When the (Sn_Ga + O_As) complex in zinc blende gallium arsenide in F-43m, no. 216 (charge +1, spin 1/2, about C3v symmetry, nucleus: As with 3 Ga at 2.46 to 2.47 Å and 1 Sn at 2.61 Å, 2.61 Å from the atom with the most spin, mean of 3 alike) is calculated with r2SCAN on HSE06 geometries (remark: this charge is never the stable one), the quadrupole coupling constant e²qQ/h of ⁷⁵As is 63.3 MHz and the Voronoi spin population of the atom is 0.082 electrons.
We ran PBEsol on HSE06 geometries on the (B_Ga + As_N) complex in wurtzite gallium nitride in P6_3mc, no. 186 (charge +1, spin 1/2, about Cs symmetry, nucleus: As with 1 B at 2.22 Å and 3 Ga at 2.30 to 2.31 Å, part of the defect and with the most spin) and found that its quadrupole coupling constant e²qQ/h of ⁷⁵As is 189 MHz and its Voronoi spin population of the atom is 0.293 electrons.